First-principles data

elementary step CH$_3$OH* → CH$_3$* + OH* on Mo(110) at an Cl precoverage of 8.9 nm⁻², A = 1.12 nm² by RPBE//rev-vdW-DF2 (remark: the layer rearranges into a higher form than its reference, and a lower one may exist; it binds differently on the clean surface) => transition-state destabilisation relative to the clean surface, both energies referenced to the gas (positive = less stable) 1.45 eV
the reaction Ru(C2H5)Cp(CO)2* → Ru(C2H5)Cp(CO)* + CO* on Ru(10-15) precovered with 8.9 O per nm², 1.69 nm² cell by rev-vdW-DF2 (remark: this method missed its lab check on clean surfaces' barriers; the layer has a lower arrangement that the search missed; the barrier may be too high, as the path starts above the reactants' lowest state; the layer rearranges into a higher form than its reference, and a lower one may exist; the search may have missed a lower arrangement of the layer; it binds differently on the clean surface) => transition-state destabilisation relative to the clean surface, both energies referenced to the gas (positive = less stable) 1.95 eV
reaction Rh(acac)(cod)* → Rh(cod)* + acac* on Rh(111) precovered with 10.2 Si per nm², 1.57 nm² cell, acac: acetylacetonate, cod: 1,5-cyclooctadiene by optB88-vdW//rev-vdW-DF2 (remark: the same calculation in rev-vdW-DF2 missed its lab check on clean surfaces' barriers; only an estimate, as no saddle converged; it binds differently on the clean surface; the clean surface's value is doubtful) => transition-state destabilisation relative to the clean surface, both energies referenced to the gas (positive = less stable) -1.14 eV
the reaction CH3CH(CH3)OH* → CH3CH(CH2)OH* + H* on Ir(111) precovered with 3.1 acac per nm², 1.61 nm² cell, acac: acetylacetonate by r2SCAN+rVV10//rev-vdW-DF2 (remark: the same calculation in rev-vdW-DF2 missed its lab check on clean surfaces' barriers; the layer has a lower arrangement that the search missed; the layer rearranges into a higher form than its reference, and a lower one may exist; the search may have missed a lower arrangement of the layer; it binds differently on the clean surface; the clean surface's cell may differ in width) => transition-state destabilisation relative to the clean surface, both energies referenced to the gas (positive = less stable) 1.08 eV
the reaction Si3H8* → SiH3SiHSiH3* + H* on Si-terminated C54-TiSi2(111) precovered with 5.9 I per nm², 1.36 nm² cell by RPBE//rev-vdW-DF2 (remark: the layer has a lower arrangement that the search missed; it binds differently on the clean surface; the clean surface's value is doubtful) => transition-state destabilisation relative to the clean surface, both energies referenced to the gas (positive = less stable) 1.99 eV
surface reaction TaF$_5$_ad → TaF$_4$_ad + F_ad on Si-terminated TaSi$_2$(10$\bar{1}$2) in the presence of 7.9 coadsorbed Cl per nm², A = 1.53 nm² by r2SCAN+rVV10//rev-vdW-DF2 (remark: the same calculation in rev-vdW-DF2 missed its lab check on clean surfaces' barriers; the surface itself rearranges; counts from the reactant's rearranged layer; the top may be too high, as its layer is in a higher form than the reactant's; may include a further rebuilding of the surface; it binds differently on the clean surface) => transition-state destabilisation relative to the clean surface, both energies referenced to the gas (positive = less stable) 1.71 eV
reaction Ni(acac)2* → Ni(acac)* + acac* on Al/Ni-terminated NiAl(110) precovered with 11.0 H per nm², 1.64 nm² cell, acac: acetylacetonate by RPBE//rev-vdW-DF2 (remark: the saddle has no imaginary mode on a rigid slab; DFT didn't follow the whole path; the saddle is mainly another motion than the bond's breaking; the clean surface's value is doubtful; it binds differently on the clean surface) => transition-state destabilisation relative to the clean surface, both energies referenced to the gas (positive = less stable) 0.27 eV